Q: What does r2SCAN+rVV10 give for rhombohedral Al31 As24 Ir1 Sb8 in R3m?
A: The average volume per atom is 24 Å³/atom.

Task: estimate the RPBE result for the (0001) trigonal Sb1 Te1 surface in P-3m1.
Answer: ΔE_CO* (RPBE) 0.01 eV, ΔE_COOH* (RPBE) 1.16 eV and DFT-RPBE adsorption energy of CO relative to that of COOH -1.15 eV

Q: What does r²SCAN give for the (001) surface of CsRh2As2 in I4/mmm?
A: The surface energy γ is 0.3 J m-2.

Task: estimate the r²SCAN result for tetragonal Ce1 Mn2 Si2 in I4/mmm.
Answer: computed E_gap 0.0 eV